DFT results

adlayer of atomic Cl on Si-terminated MnP-type RhSi(011) (axes b < a < c), 1.58 nm² cell; r²SCAN+rVV10//rev-vdW-DF2 (remark: not checked against measurements); mean energy of formation per adsorbate from Cl₂(g) at 8.8 per nm²: -2.00 eV; mean energy of formation per adsorbate from Cl₂(g) at 10.1 per nm²: -1.94 eV
one Ir atom on free-standing graphene with a divacancy whose 4 rim atoms are replaced by N and O in turn, where it lands, in a periodic sheet of 70 atoms; r²SCAN+rVV10; WF, atom side: 3.75 eV
amorphous InGaZnO₄ quenched at 270 K/ps, mean spectrum of 8 random O atoms, defect-free, quenched sample 2, 1 eV broadening, energy scale calibrated to ZnO's measured peak; r²SCAN with a full core hole (remark: such values missed their lab check; a learned potential made the glass); O K-edge absorption onset at a cross section of 0.25 Mb: 531.77 eV; O K-edge absorption centroid position in the 528–548 eV window: 538.55 eV; oxygen K-edge absorption peak energy (1st of 2 peaks): 534.4 eV; photon energy of O K-edge absorption peak 2 of 2: 537.8 eV
amorphous In-Ga-Zn oxide (In:Ga:Zn = 2:1:1), O atom (bonded to 2 In and 1 Zn; to 3 In and 1 Zn without the defect; 2.98 Å from the defect) at interstitial H (charge +1; as a hydroxyl; nearest metals Ga at 2.5 Å, In at 2.6 Å, In at 2.6 Å, Zn at 2.8 Å and In at 2.9 Å); r²SCAN (remark: not checked against measurements; a learned potential made the glass; without the cell's charged background, about 0.2 eV higher per unit of positive charge; with the core hole its sign may differ); initial-state O 1s core-level shift (CLS) from the mean O binding energy in the defect-free film: -0.74 eV; O 1s binding energy shift without final-state effects, relative to the same atom in the absence of the defect: -0.68 eV
unsupported 5-cation-layer (111) slab cleaved from ferroelectric o-HfO₂ (Pca21), polar axis c, with 1 × (O replaced by N on the positive face and O replaced by F on the negative face) per 45 Å² cell; r²SCAN+rVV10 (remark: not checked against measurements); cation interlayer distance d_1,2, counted from the positive polar face: 2.899 Å; cation interlayer distance d_2,3, counted from the positive polar face: 2.946 Å; cation interlayer distance d_3,4, counted from the positive polar face: 2.944 Å; cation interlayer distance d_4,5, counted from the positive polar face: 2.928 Å
GaF3(01-12) at its fivefold site, reaction Ga* + 3 F* + 2 HCOOH(g) → Ga vacancy + GaF(HCOO)2(g) + 2 HF(g) at a top Ga atom (originally bonded to 5 F), 2.01 nm² cell; rev-vdW-DF2//r²SCAN+rVV10 (remark: r2SCAN+rVV10 missed its lab check on which materials etch); overall reaction energy per removed atom: 3.26 eV
Ru₂Al₃ (I4/mmm), hop of a host Ru atom into an adjacent Ru vacancy, 3.02 Å jump with fractional vector 0, 0, -0.21; r²SCAN + a wind-force scattering model (remark: this method missed its lab check; its sign is often wrong in transition metals); electron-wind coefficient K = Z*_wind ρ for current along the jump (negative for a push along the electron flow): -370 uOhm cm
HBr-treated bixbyite In₂O₃(111) (bare before treatment, 10.1 HBr/nm² adsorbed), 1.78 nm² cell; r²SCAN+rVV10 (remark: a rebuilt layer, which a real surface needn't reach; from a provisional projection); mean O–In back-bond ICOHP on the unmodified surface (bonds that stay intact, surface O later lifted and bonded to 1 added H): -3.15 eV; bond-averaged ICOHP after modification between a lifted surface O bound to 1 added H and the In neighbours to which it is still back-bonded: -3.82 eV
amorphous phase of In-Ga-Zn-O with 3:2:1 cation stoichiometry, Zn atom (bonded to 5 O; 2.40 Å from the defect) at interstitial H (charge +1; as a hydroxyl; nearest metals Zn at 2.4 Å, Ga at 2.5 Å, In at 2.6 Å, In at 2.9 Å and Ga at 3.0 Å); r²SCAN (remark: such values missed their lab check; a learned potential made the glass); ⁶⁷Zn quadrupole coupling C_Q (eQV_zz/h): -24.7 MHz; EFG tensor asymmetry: 0.38
amorphous phase of In-Ga-Zn-O with 1:3:6 cation stoichiometry, metal with a share of the trapped electrons at interstitial H (charge -1; with two electrons trapped on metals); HSE06 ΔSCF on r²SCAN geometries (remark: not checked against measurements; a learned potential made the glass; some sites include a lasting rearrangement of the glass; most sites are probably less stable than at charge +1); 1-standard-deviation spread of the Ga 2p XPS chemical shift over the 5 sites at which that atom is gallium: 0.09 eV
non-crystalline Al₂SiO₅, reaction Al-O + HF → Al-F + H-O of one molecule with one Al-O bond, mean over 3 typical bonds; r²SCAN+rVV10 (remark: this method missed its lab check on reaction energies; a learned potential made the glass; the search is unsure in glasses with a metal; many such bonds gave no path; at some sites the attacked bond doesn't fully break); reaction energy relative to the gas-phase molecule and the pristine glass (negative = exothermic): -0.21 eV
nitrogen-containing SiO₂ on the ±(0001) surfaces of 4H-SiC, Si atom (bonded to 2 O at 1.59 to 1.62 Å and 2 N at 1.77 Å; 1.6 Å into the amorphous SiO2 from the interface at the Si face (0001) of 4H-SiC) in a stack; r²SCAN ΔSCF on HSE06 geometries (remark: atoms' shifts narrowly missed their lab check; one small model of the interface; the frozen core made Si's shifts 12% too large in test molecules; includes this model's interface dipole); Si 2p core-electron binding energy shift (ΔCEBE), with the 4H-SiC interior average set to zero: 1.82 eV